Simulation summary

HSE06 gives Ge-doped tetragonal Hf₀.₅Zr₀.₅O₂ (P42/nmc) with 18.8% of the cation sites substituted (unstressed, disorder represented by a single Hf₁₃Zr₁₃Ge₆O₆₄ quasirandom cell) (remark: not checked against measurements; the tetragonal cell is distorted, and is tetragonal only on average) a computed band gap (counting any defect levels) of 5.55 eV. RPBE//rev-vdW-DF2 gives CH₂CCH₂* → CH₂CCH* + H* on the N-terminated ε-TaN(101̄1) surface (remark: not checked against measurements) a reaction energy (each species adsorbed separately) of -0.74 eV.